DFT results

An O atom (neighbours Ga at 1.85 Å (which has 4 O), Zn at 2.00 Å (4 O), Zn at 2.08 Å (5 O), Zn at 2.28 Å (5 O); H at 2.00 Å; 2.0 Å from the defect) at interstitial H (charge 0; as H on metal; nearest metals Zn at 1.8 Å, Ga at 2.3 Å, Zn at 2.4 Å, Ga at 2.5 Å and Ga at 3.3 Å) in amorphous InGaZnO4 (cooled at 270 K/ps) was studied in r2SCAN meta-GGA (remark: a learned potential made the glass; the structure isn't a minimum in HSE06; this form is never the stable one in HSE06), where its isotropic ¹⁷O hyperfine coupling equals -70.0 MHz, its principal ¹⁷O hyperfine value (smallest in size) equals -48.0 MHz, its principal ¹⁷O hyperfine value (middle in size) equals -48.0 MHz and its principal ¹⁷O hyperfine value (largest in size) equals -114 MHz.